DFT results

r2SCAN+rVV10 predicts that pentanenitrile adsorbed on amorphous HfO2 with 6.7 OH/nm² (in-plane cell area 1.19 nm²) (remark: one patch of a glass that a learned potential made) has a shortest adsorbate–surface N–Hf distance (N of the adsorbate, Hf of the surface) of 2.44 angstrom and an adsorbate net charge from Bader analysis of 0.01 e.